Computed values

Task: estimate the DFT (PBE) result for the point defect Zn_Lu in LuAlO3 (R3m, no. 160) (1 out of 7) (remark: doubtful).
Answer: net spin moment of the cell 1 μB

Q: What does LAK give for HgGeSe2 (Pmn21) (remark: doubtful: it includes the strain energy of another functional's geometry)?
A: The formation energy is 0.0 eV/atom.

Q: What does rSCAN give for the point defect Sb_Ge in Ge2SiN4 (I-42d, no. 122) (1 out of 8) (remark: doubtful: it includes the strain energy of another functional's geometry)?
A: The substitution energy is 3.6 eV.

Task: estimate the DFT (PBEsol) result for the (110) surface plane of Li3Au (Fm-3m, no. 225) (11.0 Å thin film).
Answer: work function 3.3 eV